DFT results

Formula	Case	Theory	Remark	Result
ferroelectric orthorhombic HfO2	pair made of a Si-for-Hf substitution and a Si-for-Hf substitution, lowest-energy configuration for each charge state	DD-r²SCAN	not checked against measurements	P_min (q = 0), lowest principal value of the elastic dipole tensor Pij (P > 0 for expansion) -30.7 eV; middle principal value of the elastic dipole tensor Pij at q = 0 (positive = expands the crystal) -17.1 eV; highest principal component of the elastic dipole tensor, P_max (charge state 0, positive for expansion of the host) 8.3 eV
polar orthorhombic (Pca21) HfO2 with Sb on 18.8% of the cation sites and compensating vacancies on 4.69% of the O sites	fully relaxed, one Hf26Sb6O61 special quasirandom structure (SQS), single-domain, x_1 along the long axis and x_3 along P, with P referenced to fluorite	LDA	not checked against measurements	e33 -1.08 C/m²; e31 -1.43 C/m²; e32 -1.25 C/m²; e15 -0.36 C/m²; e24 0.47 C/m²